Simulation summary

| Crystal | Symmetry | Theory | Remark | Result |
|---|---|---|---|---|
| TiAs (titanium arsenide) | Fm-3m | r²SCAN | - | largest local moment 0.39 μB; saturation magnetic polarisation Js 0.00 T; magnitude of the spin polarisation P at the Fermi energy 0.00 %; energy change from FM to the most stable non-FM ordering -7.5 meV per magnetic atom |
| YCu31O48 | R3 | r²SCAN+U | - | largest local moment 0.91 μB; saturation magnetic polarisation Js 0.03 T |
| Al2GeMn2 | P4/nmm | r²SCAN | - | largest local moment 3.06 μB; saturation magnetic polarisation Js 0.00 T; magnitude of the spin polarisation P at the Fermi energy 0.00 %; energy change from FM to the most stable non-FM ordering -14 meV per magnetic atom |
| Bi11EuFO29S6 | P1 | r²SCAN | the magnetic order is undecided | largest local moment 6.57 μB; saturation magnetic polarisation Js 0.12 T; energy change from FM to the most stable non-FM ordering 0.0 meV per magnetic atom |
| Co3NPt | Pm-3m | r²SCAN | - | largest local moment 1.70 μB; saturation magnetic polarisation Js 1.20 T; magnitude of the spin polarisation P at the Fermi energy 84 %; energy change from FM to the most stable non-FM ordering 81 meV per magnetic atom |
| B2Fe2Pt | Cmmm | r²SCAN | - | largest local moment 2.56 μB; saturation magnetic polarisation Js 0.00 T; magnitude of the spin polarisation P at the Fermi energy 0.00 %; energy change from FM to the most stable non-FM ordering -59 meV per magnetic atom |
| AlCoFe3Si3 | R3 | r²SCAN | - | largest local moment 1.47 μB; saturation magnetic polarisation Js 0.54 T; magnitude of the spin polarisation P at the Fermi energy 66 %; energy change from FM to the most stable non-FM ordering 61 meV per magnetic atom |
| Hf5NbS8 | Pm | r²SCAN | the magnetic order is undecided | largest local moment 0.15 μB; saturation magnetic polarisation Js 0.01 T; magnitude of the spin polarisation P at the Fermi energy 20 %; energy change from FM to the most stable non-FM ordering 4 meV per magnetic atom |